Computed values

r2SCAN run on HgMnO3 (mercury manganese oxide) in Pm-3m finished: incompressibility = 202 GPa
PBE run on CdHgSSe in P3m1 finished: incompressibility = 47 GPa
MACE-MPA-0 (machine-learned potential) run on YSc2In2N5 (yttrium scandium indium nitride) in C2/m finished: incompressibility = 161 GPa
GFN1-xTB (tight binding) run on SnSi2Ge in Fmm2 finished: incompressibility = 72 GPa